Computed values

At the r2SCAN+rVV10 level, Si in place of Hf at the head-to-tail 90° domain wall on (011) in polar orthorhombic (Pca21) HfO2 (a twin that exchanges b and c, by the operation (a,c,b), charge 0, defect at (0.5, 0.5, 0) of the non-polar parent's cell, one defect per 74 Å² of wall) shows a d_min(Si) at the lowest-energy domain-wall site of 1.63 angstrom, a Bader atomic charge of Si in the minimum-energy configuration at the domain wall of 3.31 e, a shortest silicon bond in the energetically preferred domain of 1.76 angstrom and a q_Bader(Si) in the preferred domain of 3.29 e.